Calculated properties

crystal  space group  system  experimental value  method  remark  result
Mg2Ta2O7  #12  under uniaxial strain of -1% in the [100] direction  -  r²SCAN  -  strong-absorption edge at α = 10 × 10⁴ cm⁻¹ 5.075 eV; reflectance R at λ = 589 nm 10.18 %; refractive index at a wavelength of 589 nm 1.937; absorption index k at 589 nm 0.000; refractive index at a wavelength of 193 nm 2.256; absorption index k at 193 nm 0.532
KVBr6  #216  -  -  HSE  -  strong-absorption edge at α = 10 × 10⁴ cm⁻¹ 1.751 eV; reflectance R at λ = 589 nm 30.38 %; refractive index at a wavelength of 589 nm 1.953; absorption index k at 589 nm 1.581; refractive index at a wavelength of 193 nm 1.141; absorption index k at 193 nm 0.939
BaAgPSe4  I-4  on the lattice of BaAgPS4  -  r²SCAN  doubtful: it relaxed to a cell whose proportions differ from the given one's by over 8%  strong-absorption edge at α = 10 × 10⁴ cm⁻¹ 2.315 eV; reflectance R at λ = 589 nm 24.30 %; refractive index at a wavelength of 589 nm 2.872; absorption index k at 589 nm 0.427; refractive index at a wavelength of 193 nm 1.956; absorption index k at 193 nm 1.391
Sn2LaTaO6  R-3  -  -  TASK  -  strong-absorption edge at α = 10 × 10⁴ cm⁻¹ 4.267 eV; reflectance R at λ = 589 nm 14.42 %; refractive index at a wavelength of 589 nm 2.224; absorption index k at 589 nm 0.000; refractive index at a wavelength of 193 nm 2.396; absorption index k at 193 nm 1.160
WZ gallium(III) arsenide  -  -  GaAs (F-43m): refractive index 3.65 (at 700 nm, 300 K)  DFT-LDA  -  strong-absorption edge at α = 10 × 10⁴ cm⁻¹ 2.018 eV; reflectance R at λ = 589 nm 40.40 %; refractive index at a wavelength of 589 nm 4.408; absorption index k at 589 nm 0.580; refractive index at a wavelength of 193 nm 1.034; absorption index k at 193 nm 2.667
Zn5HgS6  #1  -  -  r²SCAN  -  strong-absorption edge at α = 10 × 10⁴ cm⁻¹ 2.925 eV; reflectance R at λ = 589 nm 25.94 %; refractive index at a wavelength of 589 nm 3.074; absorption index k at 589 nm 0.077; refractive index at a wavelength of 193 nm 2.139; absorption index k at 193 nm 2.059
ZnMoO4  P2/c  -  -  GGA-PBEsol  -  strong-absorption edge at α = 10 × 10⁴ cm⁻¹ 2.776 eV; reflectance R at λ = 589 nm 25.70 %; refractive index at a wavelength of 589 nm 3.056; absorption index k at 589 nm 0.008; refractive index at a wavelength of 193 nm 2.087
akimotoite (magnesium metasilicate)  #148  +3% (11-20) biaxial strain  unstrained MgSiO3 (clinoenstatite): refractive index 1.66 (at 589 nm, single listed index)  B3LYP  -  strong-absorption edge at α = 10 × 10⁴ cm⁻¹ 8.644 eV; reflectance R at λ = 589 nm 6.154 %; refractive index at a wavelength of 589 nm 1.660; absorption index k at 589 nm 0.000; refractive index at a wavelength of 193 nm 1.783; absorption index k at 193 nm 0.000